Task: estimate the HSE result for rhombohedral holmium oxyfluoride (remark: 4f levels left out).
Answer: computed E_g^dir 6.79 eV

Task: estimate the HSE result for LiCoBeH6 in F-43m, No. 216.
Answer: computed E_g^dir 4.75 eV

Task: estimate the PBE0 result for Cs2GeF6 (cesium hexafluorogermanate) in Fm-3m, No. 225.
Answer: computed E_g^dir 9.40 eV, mass density 3.96 g/cm^3 and ΔE vs. competing phases -68 meV per atom
In the lab, it shows a density of 4.1 g/cm³ (I1_1).

Q: What does HSE give for Rb3SiS3 in C2/m, No. 12?
A: The computed E_g^dir is 3.95 eV.

Q: What does r2SCAN+U give for Sr2CoTcO6 in P-1, No. 2?
A: The computed E_g^dir is 0.35 eV.

Q: What does HSE give for SrI2 (strontium iodide) in R-3, No. 148?
A: The computed E_g^dir is 5.00 eV.

Task: estimate the r²SCAN result for RaBa2FeO5 in I4/mcm, No. 140.
Answer: computed E_g^dir 0.39 eV

Task: estimate the HSE result for Rb2GeBr6 in Fm-3m.
Answer: computed E_g^dir 1.46 eV